First-principles data

compound & space group & case & functional & remark & result \\
\hline
C15 YRh2 & - & r2SCAN-relaxed structure & HSE06 + Boltzmann transport with a constant relaxation time & the same calculation in r2SCAN missed its lab check on Hall coefficients for a constant mean free path & ordinary low-field Hall coefficient RH at 295 K (negative for electrons) -0.379 ×10⁻¹⁰ m³/C \\
2H-MoS2 & P6_3/mmc & F substitutional on S, Δμi = 0 for all elements, relative to the elemental phases & hybrid DFT (HSE06) & not checked against measurements & E_form (EF at midgap) -0.37 eV; energetically most favorable charge state, Fermi level halfway between VBM and CBM 0.00 e; defect formation energy at the valence band maximum (q = +1) -0.88 eV; defect formation energy at the valence band maximum (q = 0) -0.37 eV; defect formation energy at the valence band maximum (q = -1) 0.99 eV \\
SiCl2 adsorption on Si(100)-2×1 with a single H on each atom of every dimer & - & coverage 0.85 per nm², reacted: its Si on 2 Si, inserted into a surface bond, and in the surface 1 Si-Si bond opened & r2SCAN+rVV10 & not checked against measurements; other products may be lower & adsorption energy of the reacted state relative to the gas-phase molecule (negative if exothermic) -0.97 eV \\
SiOC(CF3)(CHC(CF3)(O)) adsorbed on Ir(211) & - & - & rev-vdW-DF2 & - & minimum adsorbate–surface O–Ir distance 2.00 angstrom; minimum adsorbate–surface C–Ir distance 2.14 angstrom; minimum adsorbate–surface Si–Ir distance 2.38 angstrom; d_max(O-C) within the adsorbate 1.44 angstrom; largest C-C bond length inside the adsorbate 1.57 angstrom; d_O–Si of the adsorbed species 1.68 angstrom \\
an O vacancy in amorphous In-Zn oxide (In:Zn = 2:1) & - & 168-atom sample no. 7 & HISS + transition-state theory with r2SCAN prefactors & a learned potential made the glass; not checked against measurements; corrected for the glass's own relaxation & diffusion activation energy of the defect (charge state +2, 100–400 °C) 1.56 eV; base-10 logarithm of the diffusivity prefactor D0 in cm²/s in the +2 charge state, 100–400 °C -1.4 \\
an extra In atom in fluorosilicate glass (SiOF) with 7% F & - & charge +1, mean over cells' lowest sites & DFT (r2SCAN) & the glass is a bond-switching model & In Bader charge 0.95 e; total magnetization 0 Bohr magnetons \\
the aqueous cleavage of the Si-Cl bond of Si(SiH3)3-Cl (a cluster model of silicon after a halogen's etch) by F⁻ & - & 6 further explicit waters, etchant at 1 mol/L, associative path & ωB97M-V/SMD//B3LYP-D4 & this method missed its lab check; no saddle was found, so a constrained structure stands in for it & electronic energy ΔE of the first TS (formation of the silicon-fluorine bond) with the isolated reactants as zero -32.9 kJ/mol; relative electronic energy of TS2 (Si-Cl scission, separated reactants as zero) -20.8 kJ/mol \\
ferroelectric orthorhombic HfO2 & - & H interstitial defect, net magnetization 1 μB (q = 0), 0 μB (q = -1), metastable geometry for q = 0 & hybrid DFT (HSE06) & one charge is never the lowest (negative U) & trap level Et − Ev (0/-1) 2.58 eV; trap depth Ec − Et (0/-1) 3.50 eV \\